First-principles data

delta-Al3Ni2 in P-3m1, #164, (10-10) face, d_slab = 3.5 Å by DFT-PBE => work function Φ 4.41 eV
bcc chromium, (001) face, d_slab = 9.8 Å by DFT (r2SCAN) (remark: doubtful) => work function Φ 3.70 eV [measured: Cr (Im-3m): work function 4.6 eV (average value)]